Within DFT (r2SCAN), Ni substituting for Al at the coincidence interface of NiAl(110) with Ta-terminated WC-type TaN(0001) (most stable site, one antisite atom per 1.51 nm², matched at 13:20 surface cells, rotated by 16.1°, TaN strained by 1.5% and -0.6%) (remark: an idealized interface, with no sites tried inside the TaN) is found to have a shortest Ni-Al distance from the antisite atom of 2.38 Å, a shortest Ni-Ni distance from the antisite atom of 2.45 Å, a shortest Ni-Ta distance from the antisite atom of 2.47 Å, a Bader charge of the Ni antisite atom of -0.67 e, a Hirshfeld magnetic moment of the Ni antisite atom of 0.00 μB and a Voronoi volume of the Ni antisite atom of 13.1 Å³.